Simulation summary

Crystal & Symmetry & Method & Volume [Å³ per atom] \\
\hline
Lu$_2$Cu$_2$SrPbTe$_6$ & Amm2 & HSE06 hybrid DFT & 28.9 \\